Formula & Space group & Case & Method & Remark & Result \\
\hline
rhombohedral Y5B & R-3m, rhombohedral & - & hybrid DFT (HSE06) & doubtful: the average over energy may be far from the value at the Fermi level itself, and can even change the other way & electronic density of states near the Fermi level (within about 0.2 eV) 1.138 states/eV per atom \\
monoclinic SnCl3 & C2/m, monoclinic & under 6 GPa pressure & r2SCAN+D3(BJ) & doubtful: the cells may differ in a second way, such as a distortion that only some of them made, so their differences needn't come from the stated change & density ρ 3.999 g/cm^3; avg. NN distance rNN 2.346 angstrom; shortest bond length from Cl to its first coordination sphere 2.312 angstrom; longest Cl–X distance (X = first-shell neighbor) 2.448 angstrom; ΔV/V -31.90 % \\